Task: estimate the HSE06//r2SCAN+rVV10 result for the reaction HBr(g) → Br(surface) + 1/2 H2(g) on GaAs(110) surface carrying 1.5 adsorbed bromine atoms per nm², with no adsorbates beforehand (1.35 nm^2 surface supercell) (remark: r2SCAN+rVV10 missed its lab check on metals).
Answer: mean energy of reaction for building up this coverage from zero -0.68 eV

Task: estimate the RPBE//r2SCAN+rVV10 result for the reaction HF(g) → HF(surface, split or whole) on HF-covered Si(111)-(2×2) adatom–rest-atom reconstruction (5.9 HF per nm², starting from the bare surface) (1.53 nm^2 surface supercell) (remark: r2SCAN+rVV10 missed its lab check on metals; a rebuilt layer, which a real surface needn't reach).
Answer: mean energy of reaction for building up this coverage from zero -2.27 eV and interval-averaged reaction energy (coverage from 3.9/nm² to the current coverage) -2.08 eV

Task: estimate the r2SCAN+rVV10 result for the reaction O(g) → O(surface) on (11-20) face of 4H-SiC, initially bare, after uptake of 0.9 O per square nanometre (1.07 nm^2 surface supercell) (remark: this method missed its lab check on metals; a rebuilt layer, which a real surface needn't reach; this coverage is unstable against its neighbours, or a lower structure was missed).
Answer: mean energy of reaction for building up this coverage from zero -5.70 eV

Task: estimate the RPBE//r2SCAN+rVV10 result for the reaction Br(g) → Br(surface) on Br-adsorbed Rh(100) (θ = 7.0 Br/nm², initially adsorbate-free surface) (1.15 nm^2 surface supercell) (remark: r2SCAN+rVV10 missed its lab check; its electronic state is in doubt; r2SCAN+rVV10's magnetism here may be an artefact).
Answer: mean energy of reaction for building up this coverage from zero -2.57 eV

Q: What does RPBE//r2SCAN+rVV10 give for the reaction HBr(g) → Br(surface) + 1/2 H2(g) on initially bare W(110), after adsorbing 7.1 Br per nm² (0.85 nm² cell) (remark: r2SCAN+rVV10 missed its lab check)?
A: The mean energy of reaction for building up this coverage from zero is -1.42 eV.

Task: estimate the r2SCAN+rVV10 result for the reaction H(surface) + HCl(g) → Cl(surface) + H2(g) on H-terminated Ge(111) (one H per top Ge atom) with 2.4 H per nm² replaced by Cl (1.25 nm^2 surface supercell) (remark: this method missed its lab check on metals).
Answer: mean energy of reaction for building up this coverage from zero -0.73 eV and interval-averaged reaction energy (coverage from 0.8/nm² to the current coverage) -0.72 eV

Q: What does HSE06//r2SCAN+rVV10 give for the reaction HBr(g) → HBr(surface, split or whole) on rutile-type GeO₂(110) slab with 0.9 HBr per nm² adsorbed on its originally bare surface (1.07 nm^2 surface supercell) (remark: not checked against measurements; sensitive to the slab's thickness)?
A: The mean energy of reaction for building up this coverage from zero is -1.55 eV.

Task: estimate the HSE06//r2SCAN+rVV10 result for the reaction 1/2 Cl2(g) → Cl(surface) on originally adsorbate-free diamond(100) with rows of non-buckled dimers in 2×1 order, with 11.9 Cl nm⁻² added by adsorption (1.01 nm^2 surface supercell) (remark: r2SCAN+rVV10 missed its lab check on metals; r2SCAN+rVV10's magnetism here may be an artefact).
Answer: mean energy of reaction for building up this coverage from zero -1.19 eV and interval-averaged reaction energy (coverage from 7.9/nm² to the current coverage) 0.29 eV

Q: What does RPBE//r2SCAN+rVV10 give for the reaction OH(surface) + HF(g) → F(surface) + H2O(g) on GaN(10-10) with one OH on each top Ga and one H on each top N, after 1.0 OH per nm² are replaced by F (0.99 nm^2 surface supercell) (remark: not checked against measurements)?
A: The mean energy of reaction for building up this coverage from zero is -0.31 eV.